{"compound": "Be3Zr electrode on a-SiO2", "method": "r2SCAN meta-GGA", "remark": "a learned potential made the glass", "unrelaxed W_sep [J/m²]": 2.394}
{"compound": "film of tetragonal MoSi2(001) on orthorhombic PtGe2(101)", "method": "r2SCAN+rVV10", "remark": "the work of separation missed its lab check", "work function difference (MoSi2 minus PtGe2) [eV]": 0.07}
{"compound": "Cd on H-terminated diamond(001)", "method": "r2SCAN meta-GGA", "specific interfacial energy [J/m²]": 0.42}
{"compound": "monoclinic titanium vanadium chloride Ti2VCl6", "space_group": "C2/m", "method": "r2SCAN+U+rVV10", "AFM–PM transition temperature TN [K]": 54}
{"compound": "monoclinic indium chloride InCl3", "space_group": "C2/m", "system": "p-type conduction", "method": "HSE06 with spin–orbit coupling", "peak thermoelectric power factor per relaxation time at 300 K [×10¹⁰ W/(m K² s)]": 22, "peak thermoelectric power factor per relaxation time at 600 K [×10¹⁰ W/(m K² s)]": 29, "peak thermoelectric power factor per relaxation time at 900 K [×10¹⁰ W/(m K² s)]": 31}
{"compound": "V5Rh4Ir", "space_group": "P4/mmm", "method": "r2SCAN with spin–orbit coupling", "MAE per unit volume [MJ/m³]": 0.030, "magnetic anisotropy ΔE [meV per magnetic atom]": 0.013}
{"compound": "trigonal silver magnesium iridium fluoride AgMgIrF6", "space_group": "P-31c", "system": "Mössbauer signal from 193Ir nuclei", "method": "r2SCAN meta-GGA", "quadrupole splitting ΔEQ of Ir [mm/s]": -0.56, "Vzz at the Ir nucleus [×10²¹ V/m²]": -3.60, "EFG asymmetry parameter η at the Ir site": 0.00}
{"compound": "K2LiMnP2", "space_group": "Ibam", "method": "r2SCAN with spin–orbit coupling", "MAE per unit volume [MJ/m³]": 0.10, "magnetic anisotropy ΔE [meV per magnetic atom]": 0.091, "anisotropy field [T]": 0.79, "hardness parameter κ": 1.08, "theoretical maximum energy product [kJ/m³]": 22}